Calculated properties

bilayer of GaSe-type Ga2SSe (Se-Ga-Ga-S from the bottom) on GaSe-type Ga2SSe (S-Ga-Ga-Se from the bottom) with its upper layer shifted 7/12 of the cell's long diagonal from AbbA AccA stacking, sites lettered from the bottom, anions in capitals, AbbA BaaB is at 1/3 by r2SCAN+rVV10 (remark: not checked against measurements) → relative energy with respect to AbbA BaaB stacking 11.02 meV per unit cell, vertical distance between the nearest atomic planes of adjacent layers 3.412 Å
a bilayer of GaSe-type In2SSe (S-In-In-Se from the bottom) on GaSe-type In2SSe (Se-In-In-S from the bottom) in AbbA AccA stacking, sites lettered from the bottom, anions in capitals by r2SCAN+rVV10 (remark: not checked against measurements) → relative energy with respect to AbbA BaaB stacking 95.58 meV per unit cell, vertical distance between the nearest atomic planes of adjacent layers 3.782 Å
antiparallel bilayer of GaSe-type AlSe on GaSe midway between AbbA BaaB and AbbA CbbC stacking, stacking written from the bottom layer up, anion sites capitalized, lattice mismatch fully accommodated by strain by rev-vdW-DF2 (remark: not checked against measurements; sensitive to the choice of valence shells) → relative energy with respect to AbbA BaaB stacking 12.80 meV per unit cell, vertical distance between the nearest atomic planes of adjacent layers 3.365 Å
antiparallel bilayer of GaSe-type AlS midway between AbbA BaaB and AbbA CbbC stacking, stacking order: bottom → top, anions: uppercase by DFT (LDA) (remark: not checked against measurements) → relative energy with respect to AbbA BaaB stacking 12.86 meV per unit cell, vertical distance between the nearest atomic planes of adjacent layers 3.207 Å
a bilayer of GaSe-type Ga2SeTe (Te-Ga-Ga-Se from the bottom) on GaSe-type Ga2SeTe (Se-Ga-Ga-Te from the bottom) in AbbA AccA stacking, sites lettered from the bottom, anions in capitals by r2SCAN+rVV10 (remark: not checked against measurements) → relative energy with respect to AbbA BaaB stacking 76.75 meV per unit cell, vertical distance between the nearest atomic planes of adjacent layers 4.297 Å